r²SCAN with spin–orbit coupling predicts that parkerite-type Pd3Bi2Se2 (remark: The undoped crystal's own electrons and holes change the coefficient by 10 μV/K or more up to 10²¹ per cm³ at 300 K, up to 10²¹ at 600 K and up to 10²¹ at 900 K, and the second set's often at heavier doping and lower temperature too. Those values, of which some even have their sign reversed, hang on the overlap, and on giving electrons and holes the same relaxation time. r2SCAN can close a real gap. HSE06 gives these bands no gap) has a undoped carriers of each sign (300 K) of 1.5e+21 per cm³, a undoped carriers of each sign (600 K) of 1.5e+21 per cm³ and a undoped carriers of each sign (900 K) of 1.6e+21 per cm³.
r²SCAN with spin–orbit coupling predicts that SrAg2SnSe4 (I222) (remark: The undoped crystal's own electrons and holes change the coefficient by 10 μV/K or more up to 10¹⁸ per cm³ at 300 K, up to 10¹⁹ at 600 K and up to 10¹⁹ at 900 K, and the second set's often at heavier doping and lower temperature too. Those values hang on the gap, and on giving electrons and holes the same relaxation time. r2SCAN usually makes a gap too narrow. HSE06 gives these bands a gap of 0.62 eV) has a undoped carriers of each sign (300 K) of 1e+17 per cm³, a undoped carriers of each sign (600 K) of 2e+18 per cm³ and a undoped carriers of each sign (900 K) of 8.2e+18 per cm³.
r²SCAN with spin–orbit coupling gives SrAs (P-62m) (remark: The undoped crystal's own electrons and holes change the coefficient by 10 μV/K or more up to 10¹⁸ per cm³ at 300 K, up to 10¹⁹ at 600 K and up to 10²⁰ at 900 K, and the second set's often at heavier doping and lower temperature too. Those values, of which some even have their sign reversed, hang on the gap, and on giving electrons and holes the same relaxation time. r2SCAN usually makes a gap too narrow. HSE06 gives these bands a gap of 0.55 eV) a undoped carriers of each sign (300 K) of 6.7e+16 per cm³, a undoped carriers of each sign (600 K) of 2.6e+18 per cm³ and a undoped carriers of each sign (900 K) of 1.3e+19 per cm³.
r²SCAN with spin–orbit coupling predicts that vacancy-ordered double perovskite rubidium hexabromostannate has a undoped carriers of each sign (900 K) of 9.9e+15 per cm³.
HSE06 with spin–orbit coupling predicts that chalcopyrite BeSnAs2 has a undoped carriers of each sign (600 K) of 2.3e+14 per cm³ and a undoped carriers of each sign (900 K) of 2.8e+16 per cm³.
HSE06 with spin–orbit coupling gives In2AsP (P-4m2) a undoped carriers of each sign (600 K) of 2.6e+15 per cm³ and a undoped carriers of each sign (900 K) of 7.6e+16 per cm³.
HSE06 with spin–orbit coupling predicts that full-Heusler Ru2TiSn has a undoped carriers of each sign (600 K) of 2.9e+17 per cm³ and a undoped carriers of each sign (900 K) of 4.6e+18 per cm³.
r²SCAN with spin–orbit coupling predicts that CaGaN (P4/nmm) (remark: The undoped crystal's own electrons and holes change the coefficient by 10 μV/K or more up to 10²¹ per cm³ at 300 K, up to 10²¹ at 600 K and up to 10²¹ at 900 K, and the second set's often at heavier doping and lower temperature too. Those values, of which some even have their sign reversed, hang on the overlap, and on giving electrons and holes the same relaxation time. r2SCAN can close a real gap. HSE06 gives these bands no gap) has a undoped carriers of each sign (300 K) of 3.2e+21 per cm³, a undoped carriers of each sign (600 K) of 3.2e+21 per cm³ and a undoped carriers of each sign (900 K) of 3.2e+21 per cm³.
HSE06 with spin–orbit coupling gives La2H5 (I41/amd) a undoped carriers of each sign (300 K) of 9.4e+20 per cm³, a undoped carriers of each sign (600 K) of 9.9e+20 per cm³ and a undoped carriers of each sign (900 K) of 1.1e+21 per cm³.
r²SCAN with spin–orbit coupling predicts that strontium hexaboride (Pm-3m) (remark: The undoped crystal's own electrons and holes change the coefficient by 10 μV/K or more up to 10¹⁹ per cm³ at 300 K, up to 10²⁰ at 600 K and up to 10²⁰ at 900 K, and the second set's often at heavier doping and lower temperature too. Those values hang on the gap, and on giving electrons and holes the same relaxation time. r2SCAN usually makes a gap too narrow. HSE06 gives these bands a gap of 0.41 eV) has a undoped carriers of each sign (300 K) of 9.1e+18 per cm³, a undoped carriers of each sign (600 K) of 3.1e+19 per cm³ and a undoped carriers of each sign (900 K) of 6.4e+19 per cm³.
HSE06 with spin–orbit coupling predicts that Cu2ZnGeSe2S2 (Fmm2) has a undoped carriers of each sign (600 K) of 3.3e+14 per cm³ and a undoped carriers of each sign (900 K) of 3.3e+16 per cm³.
r²SCAN with spin–orbit coupling predicts that ordered Mg0.5Hg0.5Te (P-4m2) (remark: The undoped crystal's own electrons and holes change the coefficient by 10 μV/K or more up to 10¹⁸ per cm³ at 900 K, and the second set's often at heavier doping and lower temperature too. Those values hang on the gap, and on giving electrons and holes the same relaxation time. r2SCAN usually makes a gap too narrow. HSE06 gives these bands a gap of 1.13 eV) has a undoped carriers of each sign (600 K) of 4.7e+15 per cm³ and a undoped carriers of each sign (900 K) of 1.4e+17 per cm³.